crystal & case & functional & remark & ΔE_ads relative to the clean surface (positive = weaker adsorption) [eV] \\
\hline
N₂H₄ adsorbed on Mo(321) in the presence of 1.2 preadsorbed ethylbenzene molecules per nm² & 1.67 nm² cell, PhEt: ethylbenzene & RPBE//rev-vdW-DF2 & the same calculation in rev-vdW-DF2 missed its lab check on clean surfaces; the clean surface's cell may differ in width & 0.33 \\